crystal; system; method; remark; initial-state ΔBE(O 1s) vs. the O mean in the defect-free film [eV]; O 1s binding energy shift in the initial-state approximation, relative to the same atom without the defect [eV]
InGaZnO4 (amorphous, low density, 4.75 g/cm³); "O atom (bonded to 2 In and 1 Ga; 2.92 Å from the defect) at an O vacancy holding one H (charge -1; as H on metal; the missing O was bonded to 2 In and 1 Ga; nearest metals Ga at 1.9 Å, In at 2.0 Å, In at 2.2 Å, Zn at 3.3 Å and Zn at 3.4 Å)"; r2SCAN meta-GGA; "not checked against measurements; a learned potential made the glass; the structure isn't a minimum in HSE06; metals trap two of the electrons, and in HSE06 such forms are almost never as stable as charge +1; without the cell's charged background, about 0.2 eV higher per unit of positive charge; with the core hole its sign may differ"; -0.23; -0.10